Computed values

crystal & space group & functional & shear elastic modulus [GPa] & elastic modulus (E) [GPa] & Poisson coefficient & ρ [g/cc] & hydrostatic bulk modulus [GPa] & universal anisotropy index (5G_V/GR + KV/KR − 6) \\
\hline
MnMoO3(SeO3)·H2O & P-1, No. 2 & r²SCAN+U & 27.7 & 70.7 & 0.27 & 4.00 & 46.2 & 1.3 \\